Calculated properties

Within r2SCAN, Hf4CN3 (01-15) (R-3m) is found to have a surface energy of 1.99 J/m^2.
The (111) surface of A15 Nb3Ga (Pm-3n) was studied in PBEsol, where its surface energy equals 2.17 J/m^2.
Na4Pt3O8 (01-12) (R-3m) was studied in r2SCAN (remark: may be polar), where its surface energy equals 1.09 J/m^2.
AuInI4 (110) (I-4) was studied in r²SCAN+rVV10, where its surface energy equals 0.19 J/m^2.
Ho4AlSe2 (012) (Cmcm) was studied in r²SCAN+rVV10, where its surface energy equals 1.11 J/m^2.
Within r2SCAN, Al2CS (102) (I-42d) is found to have a surface energy of 1.66 J/m^2.
Within r2SCAN, CsK2AlO3 (11-1) (C2/m) is found to have a surface energy of 0.31 J/m^2.
The (111) surface of MgPt2Si2 (P4/nmm) was studied in r2SCAN, where its surface energy equals 0.95 J/m^2.
ZnBe2Te3 (010) (Cc) was studied in r²SCAN+rVV10, where its surface energy equals 0.52 J/m^2.
Within r2SCAN, the (11-23) surface of HfTi2MnCo8 (R3m) is found to have a surface energy of 2.62 J/m^2.
Within r2SCAN, ZnAl2GeN4 (103) (I-42m) is found to have a surface energy of 2.66 J/m^2.
Within r2SCAN, BaTe3 (301) (P-42_1m) (remark: perhaps lowered by a distortion) is found to have a surface energy of 0.35 J/m^2.
Within r2SCAN, CaAg9Al2 (210) (I4_1/amd) is found to have a surface energy of 0.90 J/m^2.
LaPt2GaSi (112) (P4/nmm) was studied in r2SCAN, where its surface energy equals 1.18 J/m^2.
Tl2Sn2S5 (11-1) (C2/c) was studied in r²SCAN+rVV10, where its surface energy equals 0.34 J/m^2.
Within r2SCAN, the (31-1) facet of Ba2O(SO4) (C2/m) is found to have a surface energy of 0.45 J/m^2.
NaYZn2F8 (213) (I422) was studied in r2SCAN, where its surface energy equals 0.57 J/m^2.
anti-bixbyite Ca3N2 (332) was studied in r2SCAN (remark: may be polar), where its surface energy equals 0.89 J/m^2.
Within r2SCAN, NbRh4Pt4 (411) (I4/mmm) is found to have a surface energy of 2.30 J/m^2.
Within r²SCAN+rVV10, the (1-20) facet of (HI)(I2) (P-1) is found to have a surface energy of 0.19 J/m^2.
Within r2SCAN, Cu2Cd3P10 (0001) (R3m) (remark: may be polar) is found to have a surface energy of 0.67 J/m^2.
The (100) surface of Dy4NiZn (F-43m) (no spin) was studied in r2SCAN, where its surface energy equals 1.20 J/m^2.
Within LDA, the (11-22) surface of Zr5Al3N (P63/mcm) is found to have a surface energy of 1.97 J/m^2.
Within r2SCAN, half-Heusler LiMgSb (110) (F-43m) is found to have a surface energy of 0.15 J/m^2.
Within r²SCAN+rVV10, the (10-17) surface of La2SnSe (R-3m) is found to have a surface energy of 0.88 J/m^2.
The (111) surface of HgCo2S4 (Fd-3m) (no spin) was studied in r²SCAN+rVV10 (remark: may be polar), where its surface energy equals 1.21 J/m^2.
The (105) surface of Sr3Ni2H9 (I4/mmm) was studied in r2SCAN, where its surface energy equals 0.65 J/m^2.
CaZnSi2O6 clinopyroxene (110) was studied in r2SCAN, where its surface energy equals 0.90 J/m^2.
Within r2SCAN, Ag4CdGe2S7 (001) (Cc) is found to have a surface energy of 0.35 J/m^2.
Within r2SCAN, Ti6GeN (31-42) (R-3m) is found to have a surface energy of 2.33 J/m^2.
RbCaPS4 (012) (P2_1/m) was studied in r2SCAN, where its surface energy equals 0.24 J/m^2.
Sr3(BO3)P (11-20) (P6_3/mmc) was studied in r2SCAN, where its surface energy equals 0.85 J/m^2.